{"compound": "w-AlN", "system": "complex formed by Al-site Y and the H interstitial, charge 0, spin 1/2, about Cs symmetry, nucleus: Al with 4 N at 1.85 to 1.93 Å and 1 H at 2.00 Å, 2.0 Å from the atom with the most spin, mean of 2 alike", "method": "HSE06 hybrid DFT", "remark": "this charge is never the stable one", "²⁷Al C_Q [MHz]": 4.32, "EFG asymmetry parameter η": 0.21, "Voronoi spin population of the atom [electrons]": 0.003, "integrated s spin density inside the atomic PAW sphere [electrons]": -0.001, "p-projected spin magnetization within the atom's PAW sphere [electrons]": -0.004, "integrated d spin density inside the atomic PAW sphere [electrons]": 0.006}